Simulation summary

When the recoil ejection of W from the surface of pristine W(110) after an uptake of 4.7 Cl atoms nm⁻² (one trajectory following a 13.31 eV push of W directly away from the surface along its normal, 10 W-W and 2 W-Cl bonds holding it, 1.83 Å beneath the uppermost atom, 0.85 nm² cell at 0 K) is calculated with r2SCAN molecular dynamics, the sphere-integrated magnetic moment on the W after 158.46 fs is 4.36 Bohr magnetons, the sphere-integrated magnetic moment on the W after 203.11 fs is 4.43 Bohr magnetons, the sphere-integrated magnetic moment on the W after 252.23 fs is 4.47 Bohr magnetons, the sphere-integrated magnetic moment on the W after 314.75 fs is 4.55 Bohr magnetons and the sphere-integrated magnetic moment on the W after 377.26 fs is 4.56 Bohr magnetons.